First-principles data

- LaPd8Au4 (space group No. 139): r²SCAN mean Bader charge (La) 1.78 e, mean Bader charge (Pd) -0.10 e, mean Bader charge (Au) -0.25 e
- RbKOs2O8 (space group I-4m2): r²SCAN mean Bader charge (Rb) 0.91 e, mean Bader charge (K) 0.91 e, mean Bader charge (Os) 2.58 e, mean Bader charge (O) -0.87 e
- ScMg14Zr (space group No. 123): r²SCAN mean Bader charge (Sc) 0.79 e, mean Bader charge (Mg) 0.21 e, mean Bader charge (Zr) -3.70 e
- ZnGa4Al4 (space group No. 139): r²SCAN mean Bader charge (Zn) -0.11 e, mean Bader charge (Ga) -0.42 e, mean Bader charge (Al) 0.44 e
- RbGa(SeO4)2 (space group P-3): r²SCAN mean Bader charge (Rb) 0.91 e, mean Bader charge (Ga) 2.12 e, mean Bader charge (Se) 3.01 e, mean Bader charge (O) -1.13 e
- BaBe(AsO4)F (space group Cc): r²SCAN mean Bader charge (Ba) 1.72 e, mean Bader charge (Be) 1.77 e, mean Bader charge (As) 2.82 e, mean Bader charge (O) -1.35 e, mean Bader charge (F) -0.90 e
- Sr2CeO4 (space group No. 55): r²SCAN mean Bader charge (Sr) 1.58 e, mean Bader charge (Ce) 2.29 e, mean Bader charge (O) -1.36 e
- Sc8C3OS3 (space group No. 166): r²SCAN mean Bader charge (Sc) 1.65 e, mean Bader charge (C) -2.37 e, mean Bader charge (O) -1.51 e, mean Bader charge (S) -1.51 e
- LiNpSn2Cl8 (space group P-1): r2SCAN+U mean Bader charge (Li) 0.93 e, mean Bader charge (Np) 2.13 e, mean Bader charge (Sn) 1.36 e, mean Bader charge (Cl) -0.72 e
- Ti4AgIn (space group No. 65): r²SCAN mean Bader charge (Ag) -1.07 e, mean Bader charge (In) -0.56 e
- ErNi4As2 (space group P42/mnm): r²SCAN mean Bader charge (Er) 1.65 e, mean Bader charge (Ni) -0.05 e, mean Bader charge (As) -0.72 e
- La9In3C2 (space group P-3m1): r²SCAN mean Bader charge (La) 1.09 e, mean Bader charge (In) -1.92 e, mean Bader charge (C) -1.97 e